{"compound": "(101) face of alpha-cristobalite SiO2 carrying 4.9 hydroxyls per square nanometre as single silanols", "system": "C atom (bonded to H, 2 C and Sc; C-C 1.41 Å, C-Sc 2.49 Å; one of 10 alike) of intact adsorbed ScCp3, at a coverage of 0.61/nm²", "method": "r2SCAN ΔSCF on r2SCAN+rVV10 geometries", "remark": "its lab check passed, but had no case like this; partly dissociated, with a bond stretched by over 18%", "C 1s binding energy (referenced to the vacuum level of the adsorbate-free surface, calibrated to one measured line) [eV]": 289.32}